[PET-OMat-S (machine-learned potential)] BiLu5Se4 (space group Immm): shear modulus (Hill average) = 26.49 GPa, Young's modulus (Hill average) = 70.97 GPa, Poisson's ratio (Hill average) = 0.340, longitudinal speed of sound in a polycrystal = 3.353 km/s, transverse speed of sound in a polycrystal = 1.653 km/s, elastic Debye temperature = 191.6 K